At the SevenNet-l3i5 (machine-learned potential) level, a neutral Mn vacancy in MnGa4 in Im-3m (30-atom cell, Mn-rich) shows a defect formation energy of 1.67 eV. According to PET-OMat-S (machine-learned potential), a neutral Si vacancy (site 2 of 4) in SnSi2Ge3 in #156 (vs. pure elements, 48 atoms/cell) has a defect formation energy of 2.56 eV. According to SevenNet-0 (machine-learned potential), a neutral Zr vacancy in ZrGa3 in C2/m (32-atom cell, Zr-rich) has a defect formation energy of 2.27 eV. At the PBE level, neutral Ta on the Al site (site 1 of 2) in TaTiAl6 in #187 (vs. pure elements, 24 atoms/cell) (remark: doubtful: it includes the strain energy of another functional's geometry) shows a defect formation energy of 0.15 eV. According to optB88-vdW, a neutral Te vacancy (next to 3 W) in TaWTe4 in #187 (vs. pure elements, 24 atoms/cell) (remark: doubtful: it includes the strain energy of another functional's geometry) has a defect formation energy of 2.81 eV. According to PBEsol, neutral Zn on the Pd site (site 1 of 2) in Pd2Zn in #62 (24-atom host supercell, Pd-rich regime) (remark: doubtful: it includes the strain energy of another functional's geometry) has a defect formation energy of 1.46 eV. According to r2SCAN+D3(BJ), a neutral Mo vacancy (site 3 of 3) in NbMo3Se8 in #25 (vs. pure elements, 24 atoms/cell) has a defect formation energy of 5.57 eV. According to PBEsol, a neutral Zr vacancy (4-fold site) in HfZr2TiO8 in #82 (vs. pure elements, 24 atoms/cell) (remark: doubtful: it includes the strain energy of another functional's geometry) has a defect formation energy of 13.66 eV. According to r2SCAN+D3(BJ)-ATM, a neutral Al vacancy in YAlO3 in #155 (vs. pure elements, 40 atoms/cell) (remark: doubtful: it includes the strain energy of another functional's geometry) has a defect formation energy of 10.01 eV. At the PBEsol level, neutral Al on the Ti site in Ti2WMoAl12 in #139 (vs. pure elements, 32 atoms/cell) shows a defect formation energy of 3.12 eV. According to MACE-MPA-0+D3(BJ) (machine-learned potential), a neutral Cd vacancy (site 3 of 6) in Cd6S5Te in #156 (vs. pure elements, 36 atoms/cell) has a defect formation energy of 3.03 eV. At the PBEsol level, a neutral O vacancy (next to 1 Ga and 3 Zn) in GaZnAlO4 in #160 (vs. pure elements, 28 atoms/cell) shows a defect formation energy of 3.62 eV. According to PBE, a neutral Ba vacancy in PbCl2-type BaCl2 (24-atom host supercell, Ba-rich regime) has a defect formation energy of 9.64 eV. According to r2SCAN, a neutral S vacancy (next to 3 Cd and 1 Zn) in CdHgZn2S4 in #8 (32-atom supercell at +1% equibiaxial strain parallel to (10-10), pure elements as reservoirs) has a defect formation energy of 2.76 eV. At the vdW-DF2 level, neutral S on the Se site (next to 2 Ge and 1 Sn) in SnGeSSe in #6 (vs. pure elements, 32 atoms/cell) (remark: doubtful: it includes the strain energy of another functional's geometry) shows a defect formation energy of -0.54 eV. According to revPBE, a neutral K vacancy in KBBF (KBe2BO3F2) (vs. pure elements, 36 atoms/cell) (remark: doubtful: it includes the strain energy of another functional's geometry) has a defect formation energy of 6.07 eV. According to LDA, a neutral S vacancy (site 3 of 3) in ZrSnS3Se in P3m1 (24-atom cell, from the pure elements) (remark: doubtful: it includes the strain energy of another functional's geometry) has a defect formation energy of 1.91 eV. According to SevenNet-l3i5 (machine-learned potential), a neutral Se vacancy in Na2SeO in P4/mmm (32-atom cell, from the pure elements) has a defect formation energy of 0.08 eV. According to PBE, a neutral Zr vacancy in AlB2-type ZrB2 in P6/mmm (24-atom cell, Zr-rich) has a defect formation energy of 5.83 eV. At the PBE+D3(BJ) level, a neutral Bi interstitial in Bi2O2S in P-3m1 (30-atom cell, from the pure elements) shows a defect formation energy of 4.12 eV. According to PET-MAD-S 1.6 (machine-learned potential), a neutral B interstitial in Nb in Im-3m (32-atom cell, from the pure elements) has a defect formation energy of 0.01 eV. At the SevenNet-0 (machine-learned potential) level, a neutral N interstitial in In2GaTe3 in #164 (vs. pure elements, 24 atoms/cell) shows a defect formation energy of 1.56 eV. According to r2SCAN+D3(BJ), a neutral Mo vacancy (site 1 of 3) in WMo3S4Se4 in #156 (vs. pure elements, 36 atoms/cell) has a defect formation energy of 6.08 eV. At the SevenNet-l3i5 (machine-learned potential) level, a neutral K vacancy in KAuF4 in I4/mcm (24-atom cell, from the pure elements) shows a defect formation energy of 5.73 eV.